Computed values

| Crystal | Space group | Theory | Remark | Result |
|---|---|---|---|---|
| Ag2Mn2AsS6 | C2/m | HSE06 | not the ground state | electronic DOS in a window of about ±0.4 eV centered on the Fermi energy 0.201 states/eV per atom; spin polarisation in the vicinity of the Fermi level 98.42 %; largest local spin magnetic moment μ_spin 3.537 μB |
| Al6PtSr | P4/mmm | PBEsol | - | electronic DOS in a window of about ±0.4 eV centered on the Fermi energy 0.297 states/eV per atom |